Simulation summary

selenium in Pm3̄m; r2SCAN+D4; density of states within about 0.2 eV of the Fermi level 0.462 states/eV per atom; mean Fermi velocity 16.75 10⁵ m/s
Li2NbOsS6 in R-3; WC; density of states within about 0.2 eV of the Fermi level 0.706 states/eV per atom
B1 lanthanum arsenide; DFT (LDA) (remark: doubtful); density of states within about 0.2 eV of the Fermi level 0.113 states/eV per atom
Hf₃ZrN₄ in Cmmm, +1.5% uniaxial deformation along [001]; WC; density of states within about 0.2 eV of the Fermi level 0.311 states/eV per atom
Pt₄SiGe in P6̄m2, using the Ni₄SiGe cell parameters; DFT-PBE; density of states within about 0.2 eV of the Fermi level 0.375 states/eV per atom
PdAu₃In in P3m1; DFT-r2SCAN; density of states within about 0.2 eV of the Fermi level 0.333 states/eV per atom
CuNi₇ in Fm3̄m; AM05; density of states within about 0.2 eV of the Fermi level 1.429 states/eV per atom; spin polarisation near the Fermi level -74.09 %; largest spin moment on one atom 0.592 μB
Co₃Pd in Pmmm; DFT-r2SCAN; density of states within about 0.2 eV of the Fermi level 0.840 states/eV per atom; mean Fermi velocity 3.545 10⁵ m/s; spin polarisation near the Fermi level -69.07 %; largest spin moment on one atom 1.997 μB
In₂Al₂PBi₃ in Pmm2, using the In₂Al₂PSb₃ cell parameters; AM05 (remark: doubtful); density of states within about 0.2 eV of the Fermi level 0.020 states/eV per atom
VTa₂NbN₄ in P3m1, at 6 GPa; DFT-r2SCAN; density of states within about 0.2 eV of the Fermi level 0.302 states/eV per atom
Fe4Pd in R-3m; BLYP; density of states within about 0.2 eV of the Fermi level 0.917 states/eV per atom; spin polarisation near the Fermi level -68.31 %; largest spin moment on one atom 2.718 μB
Ga₄NAs₃ in Cmmm; revTPSS; density of states within about 0.2 eV of the Fermi level 0.443 states/eV per atom